Computed values

Pt3RhNb4 (P4/mmm), titanium atom occupying a niobium lattice site (Ti_Nb) (next to 4 Nb and 8 Pt), substitution level 1/16
functional: r2SCAN+SOC
remark: doubtful: it includes the strain energy of another functional's geometry
substitution energy: -0.49 eV

Ni2LaMgAs2 (P-3m1)
functional: SevenNet-l3i5 (machine-learned potential)
remark: without LO-TO splitting
highest zone-center phonon: 248 cm⁻¹

Nb2Hf3C3N2, (110)-oriented film, approximately 9 Å thick, indexed in the ordered unit cell, with B on the outermost C sites
functional: HSE06 hybrid DFT
density of states within about 0.2 eV of the Fermi level: 0.193 states/eV per atom

Mo6SrPS7 (R-3), widely separated impurity pair
functional: AM05
density of states within about 0.4 eV of the Fermi level: 0.511 states/eV per atom

Ti2SiN (R-3m)
functional: r2SCAN+rVV10
density of states within about 0.4 eV of the Fermi level: 0.690 states/eV per atom

CoRuMnSi (F-43m), neutral cobalt-on-ruthenium antisite (Co_Ru), 32-atom host supercell
functional: r2SCAN meta-GGA
density of states within about 0.4 eV of the Fermi level: 0.506 states/eV per atom
spin polarisation near the Fermi level: 72.87 %
net spin moment of the cell: 33.27 μB
largest spin moment on one atom: 3.257 μB

α-Ta5Si3 (I4/mcm), tin atom occupying a tantalum lattice site (Sn_Ta) (11-fold site), 10% Sn doping
functional: r2SCAN meta-GGA
density of states within about 0.4 eV of the Fermi level: 0.365 states/eV per atom

ZnAg4Ca5 (P4/mmm)
functional: r2SCAN+D4
volume: 24.6 Å³ per atom

HfFeGe (I4/mmm)
functional: DFT (PBEsol)
magnetic moment: 0.52 μB per atom

Bi2Pd4Sr (P42/mnm), (001) surface plane, d_slab = 10.9 Å
functional: DFT (PBEsol)
work function: 3.94 eV

Al4Np (Imma), (100) surface plane, d_slab = 4.4 Å
functional: DFT (PBEsol)
remark: not the ground state; doubtful: the result may have an error that comes from the set-up or the analysis
largest spin moment on one atom: 3.694 μB

C11b PdTi2, tantalum atom occupying a titanium lattice site (Ta_Ti), substitution level 1/18
functional: r2SCAN meta-GGA
lattice constant a: 3.104 Å
lattice constant c: 9.972 Å
mean distance from the doped site to its 14 nearest neighbours: 2.945 Å
change in volume per atom: 0.511 %

MgPd6Ag5 (C2/m), neutral Pd vacancy (next to 6 Ag, 2 Mg and 4 Pd), 36-atom cell, from the pure elements
functional: r2SCAN meta-GGA
formation energy: 1.16 eV

NiLaO3 (R-3c), calcium atom occupying a lanthanum lattice site (Ca_La), substitution level 1/8
functional: HSE06 hybrid DFT
remark: doubtful: the k-mesh, or the interpolation on it, may be too coarse
density of states within about 0.4 eV of the Fermi level: 0.072 states/eV per atom

TlLi2AsS4 (I-42m)
functional: r2SCAN+SOC
calculated smallest direct gap: 1.848 eV

ZnCuBa2O4 (P4/mmm)
functional: DFT (PBEsol)
density of states within about 0.4 eV of the Fermi level: 0.097 states/eV per atom

Fe3As (P63/mmc), (10-10) surface plane, d_slab = 13.0 Å
functional: HSE03
calculated band gap: 0.00 eV

GeSeTe (P3m1), two-dimensional (2D) nanosheet, 1L
functional: r2SCAN+D3(BJ)
remark: doubtful
work function: 5.32 eV

NaAlSe2 (C2/c)
functional: HSE06 hybrid DFT
volume: 25.4 Å³ per atom

Ga5N2P2Sb (R3m), (11-20) surface plane, d_slab = 3.6 Å
functional: BEEF-vdW
calculated smallest direct gap: 1.832 eV

Pd2B (Pnnm), (010) surface plane, d_slab = 10.2 Å
functional: r2SCAN meta-GGA
density of states within about 0.2 eV of the Fermi level: 0.271 states/eV per atom

IrLa6Te2 (P-62m)
functional: DFT (PBEsol)
elastic constant C33: 94.60 GPa
elastic constant C44: 38.46 GPa
Poisson's ratio (Hill average): 0.264
longitudinal speed of sound in a polycrystal: 3.519 km/s
transverse speed of sound in a polycrystal: 1.992 km/s
elastic Debye temperature: 214.2 K

Sn10Ca3Sr3 (C2)
functional: DFT (PBEsol)
longitudinal speed of sound in a polycrystal: 3.406 km/s
transverse speed of sound in a polycrystal: 1.915 km/s
elastic Debye temperature: 206.8 K

La4In2O (I4/mmm), neutral La vacancy (next to 2 O), 35-atom cell, from the pure elements
functional: MACE-MPA-0 (machine-learned potential)
formation energy: 1.18 eV